{"formula": "CsCl-type cobalt monosilicide", "case": "substitutional Al on the Co site (AlCo), 1 in every 16 substituted", "xc": "PBEsol", "substitutional energy [eV]": 2.67}